Simulation summary

We ran harmonic transition-state theory on RPBE//rev-vdW-DF2 on the reaction Ir(acac)(CO)2* → Ir(CH3C(O)CHC(CH2)O)(CO)2* + H* on Ir(100) (acac: acetylacetonate) (remark: it probably has a faster way to split) and found that its log10 k_fwd (s⁻¹) at 200 °C is 6.1, its log10 k_fwd (s⁻¹) at 300 °C is 7.3, its log10 k_fwd (s⁻¹) at 400 °C is 8.1, its log10 of the reverse rate constant in s⁻¹ at 300 °C, per site at unit coverages is 0.9 and its log10 of the fraction of gas-phase collisions with the surface that lead to reaction at 300 °C is -2.7.